InYN2 (R3m) by TPSS (remark: doubtful) -> hole mass (harmonic mean over directions) 0.828 m_e
LaSiGeTaO8 (I-4m2) by PBEsol (remark: doubtful) -> hole mass (harmonic mean over directions) 0.986 m_e
GeSn2N4 (Pm) by PBE (remark: doubtful) -> hole mass (harmonic mean over directions) 1.998 m_e
MgCdZnO3 (Cm), +1.5% biaxial strain in the (001) plane by PBEsol (remark: doubtful) -> hole mass (harmonic mean over directions) 0.608 m_e